Calculated properties

## ordered ZrNbAl0.5Ga0.5 (Cmcm)
PET-MAD-S 1.6 (machine-learned potential) results
remark: doubtful: the cell and its end members may not have kept one structure
energy of mixing ΔE_mix (reference states: ZrNbGa and ZrNbAl, both in space group I4/mmm): -2.316 meV atom⁻¹